Task: estimate the DD-PBE0 on HSE06 geometries result for aluminum replacing hafnium in ferroelectric orthorhombic hafnium(IV) oxide (charge 0, spin 1/2, about C1 symmetry, nucleus: Hf with 7 O at 2.01 to 2.44 Å, 2.44 Å from the atom with the most spin) (remark: a lower, rearranged state exists; the electron may be partly the host's own; the isotropic part lacks core polarization).
Answer: A_iso(¹⁷⁷Hf) -9.97 MHz and ¹⁷⁷Hf dipolar HFC A_dip (A∥ = A_iso + 2A_dip) -0.27 MHz